First-principles data

| compound | space group | theory | average volume per atom [Å³ per atom] |
|---|---|---|---|
| Cl$_{2}$N$_{2}$NbTa | #59 | r²SCAN+rVV10 | 17 |
| intermetallic LiPt$_{2}$Zn | #160 | r2SCAN | 14 |
| intermetallic LuScRu$_{2}$ | #225 | r2SCAN | 17 |
| As$_{5}$Re$_{3}$SbSn | #64 | r²SCAN+rVV10 | 18 |
| tantalum molybdenum selenide TaMoSe | #129 | r²SCAN+rVV10 | 18 |
| ordered Sr$_{0.5}$Ca$_{3.5}$Pd | #99 | r2SCAN | 38 |
| intermetallic NaMnBi | #63 | r²SCAN+rVV10 | 25 |
| thallium samarium selenide TlSmSe$_{2}$ | #166 | r²SCAN+rVV10 | 30 |